First-principles data

When NH2 on OCH3-functionalized α-cristobalite SiO2(101) (4.9 OCH3 per nm²) (adsorbed as the whole molecule, 0.61 per square nanometre) is calculated with r²SCAN+rVV10 (remark: at best metastable, as a reacted form is lower in r2SCAN+rVV10), the adsorbate net charge from Bader analysis is -0.01 e, the adsorbate-induced shift of the vacuum level is 0.36 eV and the absolute value of the Hirshfeld magnetic moment on the adsorbate is 0.94 μB. We ran r²SCAN with HSE06 band edges on Rh on the Mg site in rutile magnesium difluoride (No. 136) (remark: less sure for a partly filled d or f shell; the host's gap may be too narrow) and found that its (1+/0) defect level above the top of the valence band is 4.69 eV, its (1+/0) defect level below the bottom of the conduction band is 4.78 eV, its (0/1-) defect level above the top of the valence band is 6.66 eV and its (0/1-) defect level below the bottom of the conduction band is 2.80 eV. We ran harmonic transition-state theory on RPBE//rev-vdW-DF2 on H2 dissociation (H2* → 2 H*) on Ru(10-15) with 2.4 preadsorbed acac ligands per nm² (1.69 nm² cell, acac: acetylacetonate) and found that its lg(k_rev/s⁻¹) at 300 °C, site-normalised, unit coverages is 6.7 and its log10 of the reactive uptake coefficient at 300 °C, excluding site blocking by the layer is -1.3. When the O atom (of those within 4 Å) whose 1s level changes most at an O vacancy holding one H (charge -1; with two electrons trapped on metals) in amorphous Ga-Zn mixed oxide with a molar Ga-to-Zn ratio of 1:5 is calculated with LAK on r²SCAN geometries (remark: such values missed their lab check; a learned potential made the glass; some sites may ionize in a larger cell; some sites aren't minima in HSE06; most sites are probably less stable than at charge +1), the 25-site mean of the magnitude of C_Q = eQV_zz/h for O-17 is 2.92 MHz, the smallest absolute ¹⁷O quadrupole coupling constant C_Q among 25 sites is 1.11 MHz, the maximum absolute nuclear quadrupole coupling constant C_Q of oxygen-17 among 25 sites is 5.13 MHz, the variability (1 SD) in the magnitude of the ¹⁷O QCC (C_Q) across 25 sites is 1.10 MHz, the unsigned ¹⁷O QCC (C_Q), avg. of the 3 O(1 Ga, 2 Zn) sites is 4.05 MHz and the unsigned ¹⁷O QCC (C_Q), avg. of the 9 O(1 Ga, 3 Zn) sites is 2.62 MHz. We ran harmonic transition-state theory on optB88-vdW//rev-vdW-DF2 on the dissociation of HfF2* into HfF* and F* on the Si-terminated HfSi(210) surface (lattice parameters b < c < a) (remark: the same calculation in rev-vdW-DF2 missed its lab check on barriers; the barrier may be too low, as DFT didn't follow the whole path) and found that its 200 °C forward rate constant, log10(k/s⁻¹) is -3.6, its 300 °C forward rate constant, log10(k/s⁻¹) is -0.5, its 400 °C forward rate constant, log10(k/s⁻¹) is 1.6 and its lg(k_rev/s⁻¹) at 300 °C, site-normalised, unit coverages is 6.5. We ran HSE on substitutional Si on the C site near the interface of SiO2 on the polar faces of 4H-SiC, model 3 (interface 2: SiO2 on the (000-1) C-polar face of 4H-SiC, site 0.5 Å into the 4H-SiC, 4 Si neighbours) (remark: one site in one model; one charge is only metastable; includes a wider rearrangement of the stack; not converged with the cell's size; this method missed its lab check) and found that its +2/+1 trap level above the valence band edge of 4H-SiC is -0.31 eV, its E_CBM − ε(+2/+1) in 4H-SiC is 3.44 eV, its (+2/+1) charge transition level above the a-SiO2 VBM is 2.34 eV and its depth of the (+2/+1) defect level below the conduction band edge of amorphous SiO2 is 5.14 eV. When Y on the Zr site paired with W on the Hf site in ordered Hf0.5Zr0.5O2 (No. 7) (ordered phase of the alloy, minimum-energy defect configuration at each q) is calculated with DD-r²SCAN (remark: not checked against measurements), the (1+/0) defect level above the top of the valence band is 3.46 eV, the dε(+1/0)/dP, referenced to the VBM is 0 meV/GPa and the d[EC − ε(+1/0)]/dP is 13 meV/GPa. When the etch step CH2F2(g) → CH2F (on 1 Al and 1 O) + F (on 1 Al) (CH2F2 breaking its C-F bond) on pristine α-Al2O3(1-102) (1.22 nm² supercell) is calculated with transition-state theory on r²SCAN+rVV10 (remark: not checked against measurements), the log10 of the rate of passage through the TS in s⁻¹ per free site from the gas-phase reactant at 1 Torr and 250 °C is -3.9, the log10 of the rate of passage through the TS in s⁻¹ per free site from the gas-phase reactant at 1 Torr and 600 °C is -1.5, the log10 of the forward rate constant (s⁻¹) at 25 °C, starting from the adsorbed reactant is -11.5, the log10 of the forward rate constant (s⁻¹) at 250 °C, starting from the adsorbed reactant is -0.8 and the log10 of the forward rate constant (s⁻¹) at 600 °C, starting from the adsorbed reactant is 4.9. We ran LC-ωPBE-D3(BJ)/SMD//B3LYP-D4 on F⁻-mediated splitting of TiF3-OTi(OH)3 (TiO2 model cluster) at its Ti–O bond under aqueous conditions (3 extra explicit H2O, [etchant] = 1 M, incoming ligand coordinates to the metal first) (remark: this method missed its lab check; includes the metal's uptake of water; the metal may hold too few waters; forms with a further bridge, which can be much lower, were left out) and found that its G(product complex) − G(separated reactants) at 25 °C is -28.3 kJ/mol. When the reaction B-N + HBr → B-Br + H-N of one molecule with one B-N bond in amorphous BN with sp² bonding (bond selected as typical, B–N distance 1.44 Å, first shell of 3 N for the attacked B and 3 B for the leaving N, B–N–B angles involving the bond 110°, 119°) is calculated with r²SCAN+rVV10 (remark: the glass is a bond-switching model), the calculated HOMO–LUMO gap at Γ of the initial molecule-free cell is 2.40 eV, the calculated reactant-state energy gap of the cell at the Gamma point (molecule alongside) is 2.45 eV and the calculated band gap Eg of the simulation cell (Γ point, product) is 2.40 eV. When C on O's site with added F near the interface of amorphous Al2O3 on amorphous InGaZnO4 (6.3 Å into the amorphous InGaZnO4 from interface 2) is calculated with HSE (remark: one site in one model; includes a wider rearrangement of the stack; a lower state of another sort isn't counted; an unsure charge correction; its depth differs with its charge; not checked against measurements), the fluorine binding energy (positive when bound, relative to the free atom) for EF at the top of the valence band of amorphous InGaZnO4 is 1.13 eV, the binding energy Eb referenced to an isolated F atom, positive for a bound state, for the Fermi level at the middle of the amorphous InGaZnO4 band gap is 2.44 eV and the E_bind of F (isolated-atom reference, positive = stable against loss of the atom), EF at the amorphous InGaZnO4 CBM is 4.52 eV. When the first intermediate in the aqueous cleavage of the B-O bond of BF2-OSi(OH)3 (a cluster model of borosilicate glass) by HO2⁻ (keeping its O-O bond) (3 further explicit waters, etchant at 1 mol/L, associative path; at this point: adduct) is calculated with ωB97M-V/SMD//B3LYP-D4, the B-O Wiberg bond order (bond to the leaving group) is 0.81, the IAO atomic charge at the B centre is 1.00 e and the IAO charge q(O) of the leaving atom is -0.93 e.